Sr2ZnO2Br2 (C2/m), +0.5% biaxial strain in the (100) plane / AM05 / computed E_gap 3.61 eV
ordered Si0.5Ge0.5 (I2_13) / rev-vdW-DF2 / computed E_gap 0.00 eV [measured: Si0.5Ge0.5 (alloy, amorphous): optical gap = 1.45 eV (film, hydrogenated a-Si,Ge:H, about 50 at.% Ge, glow discharge, Tauc plot)]
InNaRb2Cl4 (P2/m) / LDA / computed E_gap 2.83 eV
Ta2CaSrBa2O9 (P-3m1) / HSE06 / computed E_gap 4.79 eV
Hg6MgTe7 (R3m) / r2SCAN-L / computed E_gap 0.00 eV
Cr3Si (Pm-3n), -3% biaxial strain in the (111) plane / BLYP / computed E_gap 0.00 eV [measured: unstrained Cr3Si (A15, Pm-3n): band gap = 0 eV (metallic, no gap)]
In2Al3AsBi4 (R3m), on the lattice of In2Al3AsSb4 / HISS / computed E_gap 0.00 eV
ordered AlP0.5As0.25Sb0.25 (P-4m2) / sX-LDA / computed E_gap 1.03 eV